* CuPdPtSe4 (Imma): DFT (r2SCAN) absorptive part of the interband relative permittivity at 0.5 eV 39, absorptive part of the interband relative permittivity at 0.75 eV 16, absorptive part of the interband relative permittivity at 1 eV 11, absorptive part of the interband relative permittivity at 1.25 eV 15, absorptive part of the interband relative permittivity at 1.5 eV 18, absorptive part of the interband relative permittivity at 2 eV 17
* Y2Ir3CuSi4 (P-4m2): DFT (r2SCAN) absorptive part of the interband relative permittivity at 3 eV 7.3, absorptive part of the interband relative permittivity at 5 eV 8.2
* Ca4SnSb (P4/mmm): DFT (r2SCAN) absorptive part of the interband relative permittivity at 3 eV 11, absorptive part of the interband relative permittivity at 5 eV 5.7
* SnBi (I-4m2): r2SCAN+rVV10 Fermi-level DOS projected onto Sn 5s orbitals (per eV per Sn atom) 0.11, Fermi-level DOS projected onto Sn 5p orbitals (per eV per Sn atom) 0.38, Fermi-level DOS projected onto Bi 6s orbitals (per eV per Bi atom) 0.043, Fermi-level DOS projected onto Bi 6p orbitals (per eV per Bi atom) 0.49
* MnIrTe4 (P2/m): r2SCAN+rVV10 Te 5p orbital occupancy per atom 4.2, occupied Te 5p band centre relative to EF -3.26 eV
* Rb4Au2AsP (Amm2): r2SCAN+rVV10 minimum Au–P interatomic distance 2.39 Å, minimum Au–As interatomic distance 2.51 Å, minimum Rb–P interatomic distance 3.45 Å, minimum Rb–As interatomic distance 3.46 Å
* Ca3LaAg2 (Pmc21): DFT (r2SCAN) V/N 30.7 A^3/atom
* Na3Ca2YbBiSb2 (Amm2): r2SCAN+rVV10 ΔE_hull 28 meV/atom, cohesive energy 2.91 eV per atom, ρ 4.99 g/cm3, ΔEf with SOC -0.870 eV per atom